Compound  Space group  Case  Method  Static permittivity
tetragonal PbCs$_2$F$_2$At$_2$  I4/mmm  at 1.5 GPa  DFT-PBEsol  25
monoclinic ZnAg$_2$GeS$_4$  Pc  -  DFT-r2SCAN  9